First-principles data

Q: What does r2SCAN+rVV10 give for bis(ethylcyclopentadienyl)ruthenium adsorbed on bare Cu(100) (1.01 nm² cell) (remark: crowded by its periodic images)?
A: The shortest distance from the molecule's C to the surface's Cu is 2.49 Å and the net Bader charge of the adsorbed molecule is -0.02 e.